Simulation summary

r²SCAN run on Nb₃Ru₄Cu [No. 139], (001) in-plane biaxial strain of -3.6%, no out-of-plane cell relaxation (remark: without LO-TO splitting) finished: highest zone-center phonon = 295 cm-1